Calculated properties

1. InAg8Te6 (P1), middle pair: r²SCAN D(E) averaged from about 0.4 eV below to about 0.4 eV above EF 0.316 states/eV per atom
2. Hf6C5O (C2/m), neutral C vacancy (site 2 of 3), 36-atom cell: r²SCAN+SOC D(E) averaged from about 0.4 eV below to about 0.4 eV above EF 0.198 states/eV per atom
3. Si11C (P-4m2), Ge substituting for Si (site 4 of 6), 1 in 44: PBEsol D(E) averaged from about 0.4 eV below to about 0.4 eV above EF 0.078 states/eV per atom
4. TaFePt14 (P4/mmm), neutral C interstitial, 32-atom cell: r²SCAN D(E) averaged from about 0.4 eV below to about 0.4 eV above EF 0.790 states/eV per atom, spin polarization around the Fermi energy -3.79 %, total spin magnetic moment of the cell 9.902 μ_B, highest spin moment of any atom 3.598 μ_B
5. bcc Nb, platinum on a lattice site, site fraction 1/32: HSE06 D(E) averaged from about 0.4 eV below to about 0.4 eV above EF 1.061 states/eV per atom
6. AlAg3 (C2/c): r²SCAN D(E) averaged from about 0.4 eV below to about 0.4 eV above EF 0.272 states/eV per atom
7. Al8V4Sc (I4/mmm), zinc-on-aluminum substitution (10-fold site), site fraction 1/16: LDA D(E) averaged from about 0.4 eV below to about 0.4 eV above EF 0.756 states/eV per atom
8. YSi3 (I4/mmm), arsenic-on-silicon substitution (site 2 of 2), site fraction 1/24: HISS D(E) averaged from about 0.4 eV below to about 0.4 eV above EF 0.291 states/eV per atom
9. SrLaRh5As2 (P4/mmm), Zr substituting for La, 1 in 4: PBEsol D(E) averaged from about 0.4 eV below to about 0.4 eV above EF 0.503 states/eV per atom
10. Ir2LaGe (I41/amd), neutral missing iridium atom (site 2 of 3), 32-atom host supercell: PBEsol D(E) averaged from about 0.4 eV below to about 0.4 eV above EF 0.478 states/eV per atom
11. CuPt8Y3 (Cm), neutral missing platinum atom (site 3 of 4), 36-atom host supercell: MS-PBEl D(E) averaged from about 0.4 eV below to about 0.4 eV above EF 0.543 states/eV per atom
12. Pt2B (P63/mmc), gold-on-platinum substitution, site fraction 1/16: HSE06 D(E) averaged from about 0.4 eV below to about 0.4 eV above EF 0.365 states/eV per atom
13. PtRu4 (P63/mmc), gold-on-platinum substitution, 25% Au doping: HSE06 D(E) averaged from about 0.4 eV below to about 0.4 eV above EF 0.723 states/eV per atom
14. Fe5B2Ge (I4/mcm): r²SCAN D(E) averaged from about 0.4 eV below to about 0.4 eV above EF 0.527 states/eV per atom, spin polarization around the Fermi energy -44.77 %, highest spin moment of any atom 2.638 μ_B
15. Ag5Cu2 (I4/mmm): optPBE-vdW D(E) averaged from about 0.4 eV below to about 0.4 eV above EF 0.279 states/eV per atom
16. Sn2GeSi (P-3m1): r²SCAN D(E) averaged from about 0.4 eV below to about 0.4 eV above EF 0.212 states/eV per atom